First-principles data

Compound	Space group	Theory	Remark	Result	observed
wurtzite zinc oxide	P63mc	DFT (PBEsol)	-	Hill shear modulus 39.45 GPa; E_VRH 108.6 GPa; elastic stiffness c11 203.1 GPa; elastic stiffness c12 126.7 GPa; elastic stiffness c13 112.0 GPa	shear modulus 45.5 GPa (298 K, isotropic average from single-crystal elastic constants), Young's modulus 127 GPa, C11 207 GPa (hexagonal, single crystal, 293 K, ultrasonic), C12 117.7 GPa (wurtzite, 298 K), C13 105.1 GPa (single crystal)
trigonal magnesium germanium nitride	P3m1	PET-MAD-S 1.6 (machine-learned potential)	-	E_form -0.5 eV per atom	-
NbMo2Pt	P42/mmc	DFT (PBEsol)	-	bulk modulus B0 265 GPa	-
cubic HgY	Pm-3m	PET-OMAD-S (machine-learned potential)	without LO-TO splitting	maximum zone-center phonon frequency (no LO-TO splitting) 100 1/cm	-